DFT results

| Compound | Space group | Case | Functional | Result |
|---|---|---|---|---|
| molybdenum diphosphide | C2/m | under 3 GPa | SevenNet-l3i5 (machine-learned potential) | lowest ω_opt(Γ) (< 0 if imaginary) 108.4 cm^-1 |
| indium vanadium selenide InVSe2 | P-6m2 | under +1.5% shear between [0001] and [1-100] | r2SCAN | lowest ω_opt(Γ) (< 0 if imaginary) 22.74 cm^-1 |
| intermetallic NbWAl | Cmcm | - | PBEsol | lowest ω_opt(Γ) (< 0 if imaginary) 63.80 cm^-1; total EPC strength λ 0.282; electron MFP at 300 K 10.80 nm |
| intermetallic Y4AuZn | P4/mmm | - | PBEsol | lowest ω_opt(Γ) (< 0 if imaginary) 53.56 cm^-1 |
| intermetallic ZrRu2In | Fm-3m | - | LDA | lowest ω_opt(Γ) (< 0 if imaginary) 154.1 cm^-1 |
| Sr2AuAs | Fm-3m | - | PET-OMat-S (machine-learned potential) | lowest ω_opt(Γ) (< 0 if imaginary) 60.29 cm^-1 |
| CaPb2MoO6 | C2/m | - | r2SCAN | lowest ω_opt(Γ) (< 0 if imaginary) -35.62 cm^-1 |
| intermetallic V8Au | I4/mmm | (001) plane strained biaxially by -2% | PET-OMat-S (machine-learned potential) | lowest ω_opt(Γ) (< 0 if imaginary) 116.3 cm^-1 |